Co4GeP3 (space group P21/m) by r2SCAN meta-GGA -> enthalpy of formation -0.43 eV per atom
Hf15NbGe16 (space group Cm) by DFT-LDA -> enthalpy of formation -0.72 eV per atom
Zr3AuGa (space group Pmc21) by r2SCAN meta-GGA -> enthalpy of formation -0.50 eV per atom
Hf3Si4Se (space group I-4m2) by r2SCAN meta-GGA -> enthalpy of formation -0.83 eV per atom
Lu4Sc2Hf4C8Bi (space group P2/m) by r2SCAN meta-GGA -> enthalpy of formation -0.78 eV per atom
Ti29N31 (space group P-1) by r2SCAN meta-GGA -> enthalpy of formation -1.90 eV per atom
intermetallic PtCd (space group Pmma) by r2SCAN meta-GGA -> enthalpy of formation -0.37 eV per atom
LiCdZnGaO4 (space group Pc) by r2SCAN meta-GGA -> enthalpy of formation -1.81 eV per atom